## MgZrZnAl (space group Pmmm)
r²SCAN results
absorptive part ε$_{2}$ of the interband dielectric function averaged from 800 to 2500 nm: 21

## AuZr$_{6}$C$_{4}$ (space group Cmcm, #63)
r²SCAN results
absorptive part ε$_{2}$ of the interband dielectric function averaged from 800 to 2500 nm: 32

## Ga$_{4}$CaBa (space group Imm2, #44)
r²SCAN results
absorptive part ε$_{2}$ of the interband dielectric function averaged from 800 to 2500 nm: 22

## GaCo$_{2}$MnN (space group P4/mmm, #123)
r²SCAN results
absorptive part ε$_{2}$ of the interband dielectric function averaged from 800 to 2500 nm: 27

## AgLa$_{2}$Si$_{3}$ (space group Fmmm, #69)
r²SCAN results
absorptive part ε$_{2}$ of the interband dielectric function averaged from 800 to 2500 nm: 25

## Al$_{3}$Sr$_{2}$Ge$_{4}$ (space group Cmce, #64)
r²SCAN results
absorptive part ε$_{2}$ of the interband dielectric function averaged from 800 to 2500 nm: 33

## Zr5Si3B (space group P63/mcm)
r²SCAN results
absorptive part ε$_{2}$ of the interband dielectric function averaged from 800 to 2500 nm: 23

## In$_{4}$Pd$_{15}$Mg (space group P4/mmm, #123)
r²SCAN results
absorptive part ε$_{2}$ of the interband dielectric function averaged from 800 to 2500 nm: 31

## SnAuPdLa (space group P-3m1, #164)
r²SCAN results
absorptive part ε$_{2}$ of the interband dielectric function averaged from 800 to 2500 nm: 25

## In$_{5}$PtNa (space group P4/mmm, #123)
r²SCAN results
absorptive part ε$_{2}$ of the interband dielectric function averaged from 800 to 2500 nm: 47

## Cu$_{2}$Se (space group C2/m, #12)
r²SCAN+rVV10 results
absorptive part ε$_{2}$ of the interband dielectric function averaged from 800 to 2500 nm: 5.7

## PdNi$_{2}$Y$_{4}$ (space group I-42d, #122)
r²SCAN results
absorptive part ε$_{2}$ of the interband dielectric function averaged from 800 to 2500 nm: 41

## AmLi$_{4}$As$_{2}$ (space group R-3m, #166)
r²SCAN results
absorptive part ε$_{2}$ of the interband dielectric function averaged from 800 to 2500 nm: 6.1

## La2Pd3GaAs4 (space group P-4m2)
r²SCAN results
absorptive part ε$_{2}$ of the interband dielectric function averaged from 800 to 2500 nm: 32

## ScRh2PdB (space group P4/mmm)
r²SCAN results
absorptive part ε$_{2}$ of the interband dielectric function averaged from 800 to 2500 nm: 23

## MoPd2Si3 (space group Pmc21)
r²SCAN results
absorptive part ε$_{2}$ of the interband dielectric function averaged from 800 to 2500 nm: 15